A substitutional Al impurity at the Y site in cubic yttrium oxide in Ia-3, no. 206 (charge +1, spin 1/2, on the Y site with 6 O at a mean 2.28 Å, about C1 symmetry, nucleus: Y with 6 O at 2.23 to 2.40 Å, 2.34 Å from the atom with the most spin) was studied in PBEsol on HSE06 geometries (remark: the isotropic part lacks core polarization), where its isotropic hyperfine constant a of yttrium-89 equals 4.02 MHz and its A_dip(⁸⁹Y) (A∥ = A_iso + 2A_dip) equals -0.08 MHz.